Simulation summary

crystal & symmetry & system & method & ionisation energy [eV] \\
\hline
RbKAu2 & Amm2 & (110) surface, 10.0 Å film & DFT-LDA & 3.5 \\
BiTaO4 & Cm & (0 1 0) surface plane, 5.9 Å slab & r2SCAN meta-GGA & 5.7 \\
ordered In0.8Al0.2P & I-4m2 & (1 0 0) surface plane, 4.1 Å slab & MGGAC & 6.0 \\
ordered Hg0.75Zn0.25Te & R3m & (11-20) surface plane, 4.5 Å slab & N12 & 4.9 \\
InPO4 & I-4 & (1 0 0) surface plane, 5.2 Å slab & HSE06 hybrid DFT & 9.4 \\
GdVO4 & - & (100) film, t ≈ 7 Å, outermost O atoms replaced with S & r2SCAN meta-GGA & 6.5 \\
ordered Cd0.2Zn0.8S & Imm2 & (0 1 0) surface plane, 9.6 Å slab & HSE06 hybrid DFT & 6.6 \\
Li9BiSb2 & Immm & (0 0 1) surface plane, 13.9 Å slab & TASK & 3.7 \\
ordered In0.8Al0.2N & Cm & (0 1 0) surface plane, 5.1 Å slab & r2SCAN+D3(BJ) & 5.2 \\
Ag2S & P212121 & (001) surface, 7.1 Å film & HSE06 hybrid DFT & 5.7 \\
AsSeCl & - & sheet & DFT-LDA & 6.1 \\
CaMgGe & Pnma & (0 0 1) surface plane, 4.1 Å slab & MS-B86bl & 2.5 \\